Calculated properties

Q: What does r²SCAN+rVV10//rev-vdW-DF2 give for Cp adsorbed on Al/Ni-terminated NiAl(110) precovered with 2.4 Ni(Cp) per nm² (periodic surface cell of 1.64 square nanometres) (remark: the same calculation in rev-vdW-DF2 missed its lab check on clean surfaces; the clean surface's cell may differ in width)?
A: The E_ads − E_ads(clean surface), positive if weaker is 0.51 eV.

Q: What does optB88-vdW//rev-vdW-DF2 give for H* on EtCp-precovered Ru(0001) (1.9 EtCp/nm²) (periodic surface cell of 1.59 square nanometres) (remark: the same calculation in rev-vdW-DF2 missed its lab check on clean surfaces; the clean surface's cell may differ in width)?
A: The E_ads − E_ads(clean surface), positive if weaker is 0.00 eV.

Q: What does rev-vdW-DF2 give for Ti(N(CH3)2)2Cl2 adsorbed on Si-terminated C54-TiSi2(111) precovered with 17.6 Si per nm² (periodic surface cell of 1.36 square nanometres) (remark: this method missed its lab check on clean surfaces; the surface itself rearranges; the layer rearranges into a lower form than its reference; the layer has a lower arrangement that the search missed; the search may have missed a lower arrangement of the layer; it binds differently on the clean surface)?
A: The E_ads − E_ads(clean surface), positive if weaker is 0.94 eV.

Q: What does RPBE//rev-vdW-DF2 give for Rh(C2H4)2Cp adsorbed on Rh(111) precovered with 10.2 O per nm² (periodic surface cell of 1.57 square nanometres) (remark: the same calculation in rev-vdW-DF2 missed its lab check on clean surfaces; it binds differently on the clean surface)?
A: The E_ads − E_ads(clean surface), positive if weaker is 0.19 eV.